DFT results

Hf6FeBi2 (P-62m) by DFT (r2SCAN) -> electronic density of states N(E_F) with SO coupling 0.60 per eV per atom
ZnAuTi2 (Pmmm) by DFT (r2SCAN) -> electronic density of states N(E_F) with SO coupling 0.64 per eV per atom
Ba2NiAu (Amm2) by DFT (r2SCAN) -> electronic density of states N(E_F) with SO coupling 0.63 per eV per atom
U2CuLi3Se6 (P-1) by DFT (r2SCAN) -> electronic density of states N(E_F) with SO coupling 0.18 per eV per atom
IrCo2Mo (Cmcm) by DFT (r2SCAN) -> electronic density of states N(E_F) with SO coupling 0.50 per eV per atom
GaZnAu (F-43m) by DFT (r2SCAN) -> electronic density of states N(E_F) with SO coupling 0.33 per eV per atom
Sc3Pd12Bi (P4/mmm) by DFT (r2SCAN) -> electronic density of states N(E_F) with SO coupling 0.43 per eV per atom
AgTe2Se3 (Immm) by r2SCAN+rVV10 -> electronic density of states N(E_F) with SO coupling 0.39 per eV per atom
Sn2InRh2 (Pmmn) by DFT (r2SCAN) -> electronic density of states N(E_F) with SO coupling 0.43 per eV per atom
V3Ru3Ir2 (Pmmm) by DFT (r2SCAN) -> electronic density of states N(E_F) with SO coupling 0.89 per eV per atom, cohesive energy with SOC 5.96 eV/atom
CuTa3 (Cmmm) by DFT (r2SCAN) -> electronic density of states N(E_F) with SO coupling 0.86 per eV per atom, cohesive energy with SOC 6.54 eV/atom
CuNi6W (P4/mmm) by DFT (r2SCAN) -> electronic density of states N(E_F) with SO coupling 0.60 per eV per atom, cohesive energy with SOC 4.88 eV/atom
Y7Pt2Bi2 (Imm2) by DFT (r2SCAN) -> electronic density of states N(E_F) with SO coupling 0.70 per eV per atom
Y2RhAuC (P4/mmm) by DFT (r2SCAN) -> electronic density of states N(E_F) with SO coupling 0.27 per eV per atom
Sn4RuLi (I4/mcm) by DFT (r2SCAN) -> electronic density of states N(E_F) with SO coupling 0.38 per eV per atom
Nd5Sb3 (P63/mcm) by r2SCAN+rVV10 -> electronic density of states N(E_F) with SO coupling 0.84 per eV per atom
AlPd2Hf2 (P4/mbm) by DFT (r2SCAN) -> electronic density of states N(E_F) with SO coupling 0.52 per eV per atom
Ni8Si2Sb (C2/m) by DFT (r2SCAN) -> electronic density of states N(E_F) with SO coupling 0.67 per eV per atom
InYTe2 (R-3m) by r2SCAN+rVV10 -> electronic density of states N(E_F) with SO coupling 0.02 per eV per atom
La2CaSb2 (P4/mbm) by r2SCAN+rVV10 -> electronic density of states N(E_F) with SO coupling 0.30 per eV per atom
SnHg2Cs2Cl4 (I4/mmm) by r2SCAN+rVV10 -> electronic density of states N(E_F) with SO coupling 0.07 per eV per atom
Bi2PdIrO8 (P2/m) by DFT (r2SCAN) -> electronic density of states N(E_F) with SO coupling 0.28 per eV per atom
WTa2Sc3C6 (C2/m) by DFT (r2SCAN) -> electronic density of states N(E_F) with SO coupling 0.19 per eV per atom, cohesive energy with SOC 7.41 eV/atom
L13 CuPt3 by DFT (r2SCAN) -> electronic density of states N(E_F) with SO coupling 0.73 per eV per atom, cohesive energy with SOC 4.96 eV/atom
Ni2Pt3Ge (Cmmm) by DFT (r2SCAN) -> electronic density of states N(E_F) with SO coupling 0.74 per eV per atom
GaPt6Fe (P4/mmm) by DFT (r2SCAN) -> electronic density of states N(E_F) with SO coupling 0.73 per eV per atom
Pd2RhSb6 (P-31m) by DFT (r2SCAN) -> electronic density of states N(E_F) with SO coupling 0.39 per eV per atom
Pd3MnSb (P4/mmm) by DFT (r2SCAN) -> electronic density of states N(E_F) with SO coupling 0.62 per eV per atom
Y2Pd3AuSi4 (P-4m2) by DFT (r2SCAN) -> electronic density of states N(E_F) with SO coupling 0.34 per eV per atom
CuPt3Sr2Si4 (P-4m2) by DFT (r2SCAN) -> electronic density of states N(E_F) with SO coupling 0.41 per eV per atom
AuBe5-type Ni5U by DFT (r2SCAN) -> electronic density of states N(E_F) with SO coupling 0.70 per eV per atom
FeNbTa (I4mm) by DFT (r2SCAN) -> electronic density of states N(E_F) with SO coupling 0.45 per eV per atom, cohesive energy with SOC 6.15 eV/atom